trigonal SrCaO2 (P-3m1), 3 + 3 superlattice; HSE06; average electron effective mass: 0.59 m₀